Calculated properties

Task: estimate the DFT-HSE06 result for a Si atom (bonded to 4 O at 1.59 to 1.68 Å; 2.3 Å from the defect's centre; 2.5 Å into the amorphous SiO2 from the interface) at interstitial H (charge +1; 2.8 Å into the amorphous SiO2 from the interface) in a stack of simulation model 2 of a non-crystalline SiO₂ layer over non-crystalline InGaZnO₄ (remark: one small model of the interface).
Answer: ground-state intrinsic atomic orbital charge q_IAO of Si 1.82 e

Q: What does DFT-HSE06 give for a Si atom (bonded to 3 Si at 2.31 Å; 0.0 Å from the defect's centre; 1.5 Å into the Si from the interface) at a Si dangling bond (backed by three Si, a centre of the Pb family) (charge +1; 1.5 Å into the Si from the interface) in a stack of SiO₂ film on the Si(111) substrate (remark: one small model of the interface)?
A: The ground-state intrinsic atomic orbital charge q_IAO of Si is 0.27 e.